monoclinic AcHO$_{2}$ (P2$_{1}$, monoclinic) | HISS | mean electron effective mass: 0.40 m_e
Sr2Au3Sn4Ge (P-4m2), neutral Sn interstitial, 30-atom cell | GGA-PBEsol | density of states within about 0.4 eV of the Fermi level: 0.364 states/eV per atom
trigonal CNNb$_{2}$Ta$_{2}$ (P3m1, trigonal), (11-20) face, 4.7 Å film | HSE06 hybrid DFT | calculated band gap: 0.0 eV
cubic perovskite strontium ferrate(IV), Al substituting for Fe, 1 in 8 | GGA-PBEsol (remark: doubtful) | substitution energy: -3.6 eV
Ca3AlO (Pm-3m), Na substituting for Ca, 1 in 24 | DFT-LDA (remark: doubtful: it includes the strain energy of another functional's geometry) | substitution energy: 1.3 eV
trigonal CHfMoN (P31m, trigonal), In substituting for Mo (3-fold site), 1 in 9 | r2SCAN meta-GGA | density of states within about 0.4 eV of the Fermi level: 0.304 states/eV per atom
monoclinic As$_{7}$GaIn$_{7}$Sb (Cm, monoclinic), neutral As vacancy (site 4 of 5), 32-atom cell | r2SCAN meta-GGA | mean outward shift of the defect site's first shell of neighbours: -0.225 Å | largest shift of a host atom: 0.652 Å
hexagonal gallium(II) selenide (P-6m2, hexagonal), Hf substituting for Ga (site 1 of 2), 1 in 16 | r2SCAN+D3(BJ) | substitution energy: 1.0 eV
rhombohedral Cu$_{2}$Mg$_{4}$Y (R-3m, rhombohedral), (10-11) face, 4.1 Å film | r2SCAN meta-GGA | surface energy: 1.1 J/m2
rhombohedral CuLaPdZn (R3m, rhombohedral), neutral Cu vacancy, 32-atom cell, from the pure elements | PET-OMat-S (machine-learned potential) | formation energy: 0.5 eV
W4ReMo3Sn4 intermetallic (#38) | r2SCAN meta-GGA | volume: 19 Å³/atom
tetragonal Ba$_{3}$Ni$_{2}$O$_{6}$ (I4/mmm, tetragonal), (101) face, 11.4 Å film | GGA-PBEsol (remark: doubtful) | surface energy: 0.7 J/m2
Hf2ZnC (P63/mmc), (10-10) surface, 14.0 Å film | r2SCAN meta-GGA | density of states within about 0.2 eV of the Fermi level: 0.568 states/eV per atom
trigonal CHf$_{2}$N$_{5}$Nb$_{4}$ (P3m1, trigonal), neutral Nb vacancy (site 4 of 4), 48-atom cell, from the pure elements | r2SCAN meta-GGA | formation energy: 2.6 eV
tetragonal protactinium(IV) chloride (I4$_{1}$/amd, tetragonal), (110) face, 8.8 Å film | LDA+SOC (remark: doubtful: it includes the strain energy of another functional's geometry) | surface energy: 0.4 J/m2
tetragonal AsCa$_{2}$PSn$_{2}$ (P4mm, tetragonal), (110) face, 5.9 Å film | WC (remark: doubtful) | density of states within about 0.2 eV of the Fermi level: 0.390 states/eV per atom
Mn2Fe2Pd3 (Imm2) | GGA-PBEsol (remark: doubtful) | net magnetic moment: 0.1 μB/atom
orthorhombic CaSnZn (Pnma, orthorhombic), (001) face, 15.9 Å film | GGA-PBEsol | surface energy: 1.0 J/m2
triclinic MnO$_{5}$SiZn (P-1, triclinic), neutral O vacancy (site 5 of 5), 32-atom cell | r2SCAN+rVV10 (remark: not the ground state) | net spin moment of the cell: 14 μB | largest spin moment on one atom: 3.358 μB
monoclinic Hf$_{2}$N$_{5}$VZr$_{2}$ (C2/m, monoclinic), (110) face, 11.9 Å film | HISS (remark: doubtful) | work function: 3.9 eV
tetragonal Mg$_{7}$Sn (I4/mmm, tetragonal) | r2SCAN meta-GGA | density of states within about 0.4 eV of the Fermi level: 0.367 states/eV per atom
orthorhombic MoSi$_{2}$Ta$_{2}$Zr (Fmm2, orthorhombic) | AM05 | density of states within about 0.4 eV of the Fermi level: 0.692 states/eV per atom
monoclinic ordered InP$_{0.375}$Sb$_{0.625}$ (Cm, monoclinic), Si substituting for In (site 5 of 8), 1 in 24 | r2SCAN meta-GGA | lattice constant a: 7.736 Å | lattice constant b: 4.466 Å | lattice constant c: 29.15 Å | mean distance from the doped site to its 4 nearest neighbours: 2.611 Å | change in volume per atom: -0.574 %
1T-tantalum(IV) sulfide | r2SCAN meta-GGA (remark: doubtful: it includes the strain energy of another functional's geometry) | formation energy: -1.2 eV/atom; vs experiment: TaS2 (phase not stated): formation enthalpy = -354 kJ/mol (298.15 K)
monoclinic MoReS$_{2}$Se$_{2}$ (Pm, monoclinic), ultrathin sheet, 1 layer | DFT-LDA (remark: doubtful: it includes the strain energy of another functional's geometry) | formation energy: -0.6 eV/atom
hexagonal Ca$_{2}$CuMg$_{2}$P$_{3}$ (P6$_{3}$/mmc, hexagonal), neutral Ca vacancy, 48-atom cell | RS-DDH (remark: doubtful: the k-mesh, or the interpolation on it, may be too coarse) | calculated gap between filled and empty levels: 0.000 eV | net spin moment of the cell: 0.000 μB | largest spin moment on one atom: 0.000 μB
Sn3GeSSe7 (P3m1), neutral S-on-Sn antisite (site 3 of 3), 48-atom cell | r2SCAN+D3(BJ) | mean outward shift of the defect site's first shell of neighbours: -0.087 Å | largest shift of a host atom: 0.089 Å
hexagonal C$_{2}$MoSiTi$_{2}$ (P-6m2, hexagonal), neutral Ti on the Si site (next to 6 Mo), 48-atom cell | HSE06 hybrid DFT | density of states within about 0.4 eV of the Fermi level: 0.311 states/eV per atom
monoclinic Ge$_{5}$NbSi$_{3}$Ti$_{3}$ (P2, monoclinic), Bi substituting for Ge (next to 4 Ge, 1 Nb, 5 Si and 4 Ti), 1 in 15 | optB88-vdW (remark: doubtful: it includes the strain energy of another functional's geometry) | substitution energy: 1.8 eV
ZrNbAl4 (F-43m), neutral Nb vacancy, 24-atom cell, from the pure elements | r2SCAN meta-GGA | formation energy: 2.9 eV
orthorhombic Co$_{2}$CuF$_{8}$Sr (Cmmm, orthorhombic) | r2SCAN meta-GGA | volume: 13 Å³/atom
tetragonal NiY$_{2}$Zn (P4/mmm, tetragonal), (110) face, 7.2 Å film | GGA-PBEsol | surface energy: 1.2 J/m2